Q: What does vdW-DF give for As4SeS (P-3m1)?
A: The formation energy from the elements is -0.02 eV per atom.

Task: estimate the DFT (PBE) result for Mo3Si3C5 (No. 8) (remark: doubtful: it includes the strain energy of another functional's geometry).
Answer: formation energy from the elements 0.38 eV per atom

Q: What does PBE+D3(BJ) give for CuSnO2 (No. 99)?
A: The formation energy from the elements is -0.79 eV per atom.

Q: What does PBE+U give for Fe2GdSiC (No. 63)?
A: The formation energy from the elements is -0.48 eV per atom.

Q: What does rev-vdW-DF2 give for Pt4SSeTe6 (Pm)?
A: The formation energy from the elements is -0.26 eV per atom.

Q: What does DFT (PBEsol) give for W3MoS4Te4 (Pm) (remark: doubtful: it includes the strain energy of another functional's geometry)?
A: The formation energy from the elements is -0.40 eV per atom.

Q: What does TPSS give for Ga3As2P (No. 156) (remark: doubtful: it includes the strain energy of another functional's geometry)?
A: The formation energy from the elements is -0.35 eV per atom.

Task: estimate the DFT (LDA) result for Re2S3Se (No. 156).
Answer: formation energy from the elements -0.38 eV per atom

Q: What does r²SCAN+rVV10 give for a nanosheet of TiZrHfSe6 (remark: doubtful: it includes the strain energy of another functional's geometry)?
A: The formation energy from the elements is -1.39 eV per atom.

Task: estimate the DFT (PBE) result for GaAlO3 (R-3c).
Answer: formation energy from the elements -2.33 eV per atom

Task: estimate the PBE+D3(BJ) result for VWS4 (No. 164).
Answer: formation energy from the elements -0.98 eV per atom

In the lab, Ga2O3 (C2/m) shows a formation enthalpy of -1079 kJ/mol, or -2.237 eV/atom.
Task: estimate the DFT (LDA) result for β-Ga2O3 (No. 12).
Answer: formation energy from the elements -2.14 eV per atom

Q: What does PET-OMat-S (machine-learned potential) give for Ga3AlAs4 (Cc)?
A: The formation energy from the elements is -0.36 eV per atom.

Q: What does DFT (PBEsol) give for ZnGeSe2 (No. 166)?
A: The formation energy from the elements is -0.32 eV per atom.

Q: What does LAK give for a nanosheet of Pt3GeSe4 (remark: doubtful: it includes the strain energy of another functional's geometry)?
A: The formation energy from the elements is -0.02 eV per atom.

Task: estimate the PET-MAD-S 1.6 (machine-learned potential) result for PtCdAs2 (No. 160).
Answer: formation energy from the elements 0.01 eV per atom